DFT results

| Crystal | Space group | Method | Result |
|---|---|---|---|
| Ti₆Si₂B | P6̄2m | DFT-r2SCAN | EFG Vzz (Si) 3.29 ×10²¹ V/m²; asymmetry parameter η of the Si EFG tensor 0.00; EFG Vzz (B) -0.72 ×10²¹ V/m²; asymmetry parameter η of the B EFG tensor 0.00; absolute value of the nuclear quadrupole coupling constant of boron 0.703 MHz; B NQR frequency ν_NQR (highest line) 0.351 MHz |
| PdIn₆Ga₂O₈ | Fm3̄m | DFT-r2SCAN | EFG Vzz (O) 5.49 ×10²¹ V/m²; asymmetry parameter η of the O EFG tensor 0.00; absolute value of the nuclear quadrupole coupling constant of oxygen 3.40 MHz; O NQR frequency ν_NQR (highest line) 1.02 MHz |
| AgScTe2O8 | Cmmm | DFT-r2SCAN | EFG Vzz (Te) -21.5 ×10²¹ V/m²; asymmetry parameter η of the Te EFG tensor 0.56 |
| LaPt₂Al₂ | P4/nmm | DFT-r2SCAN | EFG Vzz (La) 6.30 ×10²¹ V/m²; asymmetry parameter η of the La EFG tensor 0.00; absolute value of the nuclear quadrupole coupling constant of lanthanum 31.4 MHz; La NQR frequency ν_NQR (highest line) 6.73 MHz |
| BiSc6Se3 | P21/m | DFT-r2SCAN | EFG Vzz (Bi) -23.6 ×10²¹ V/m²; asymmetry parameter η of the Bi EFG tensor 0.36; absolute value of the nuclear quadrupole coupling constant of bismuth 241 MHz; Bi NQR frequency ν_NQR (highest line) 39.7 MHz |
| Ti₇Zn₂In₃ | Fmmm | DFT-r2SCAN | EFG Vzz (Zn) -4.70 ×10²¹ V/m²; asymmetry parameter η of the Zn EFG tensor 0.80; absolute value of the nuclear quadrupole coupling constant of zinc 13.9 MHz; Zn NQR frequency ν_NQR (highest line) 3.79 MHz |
| Mg₂Ag₃Ga₄ | C2/m | DFT-r2SCAN | EFG Vzz (Mg) 0.16 ×10²¹ V/m²; asymmetry parameter η of the Mg EFG tensor 0.57; absolute value of the nuclear quadrupole coupling constant of magnesium 0.752 MHz; Mg NQR frequency ν_NQR (highest line) 0.213 MHz |
| MgWB₄ | Immm | DFT-r2SCAN | EFG Vzz (B) 0.82 ×10²¹ V/m²; asymmetry parameter η of the B EFG tensor 0.93; absolute value of the nuclear quadrupole coupling constant of boron 0.808 MHz; B NQR frequency ν_NQR (highest line) 0.459 MHz |
| CsH₃P₂O₇·H₂O | P1̄ | DFT-r2SCAN | EFG Vzz (Cs) 2.99 ×10²¹ V/m²; asymmetry parameter η of the Cs EFG tensor 0.52; absolute value of the nuclear quadrupole coupling constant of cesium 0.248 MHz; Cs NQR frequency ν_NQR (highest line) 0.052 MHz |
| Ca₃Mg₂Pd₃ | P6₃/mcm | DFT-r2SCAN | EFG Vzz (Ca) -1.07 ×10²¹ V/m²; asymmetry parameter η of the Ca EFG tensor 0.42; absolute value of the nuclear quadrupole coupling constant of calcium 1.05 MHz; Ca NQR frequency ν_NQR (highest line) 0.222 MHz; EFG Vzz (Mg) -0.09 ×10²¹ V/m²; asymmetry parameter η of the Mg EFG tensor 0.00 |
| ordered LaRh₂Sb₀.₅As₁.₅ | P4̄m2 | DFT-r2SCAN | EFG Vzz (La) 3.09 ×10²¹ V/m²; asymmetry parameter η of the La EFG tensor 0.81; absolute value of the nuclear quadrupole coupling constant of lanthanum 15.4 MHz; La NQR frequency ν_NQR (highest line) 3.07 MHz; EFG Vzz (Sb) -17.4 ×10²¹ V/m²; asymmetry parameter η of the Sb EFG tensor 0.00 |
| Zr₂Pt₃CuSi₄ | P4̄m2 | DFT-r2SCAN | EFG Vzz (Zr) 4.87 ×10²¹ V/m²; asymmetry parameter η of the Zr EFG tensor 0.16; absolute value of the nuclear quadrupole coupling constant of zirconium 20.7 MHz; Zr NQR frequency ν_NQR (highest line) 6.19 MHz; EFG Vzz (Cu) 0.20 ×10²¹ V/m²; asymmetry parameter η of the Cu EFG tensor 0.00 |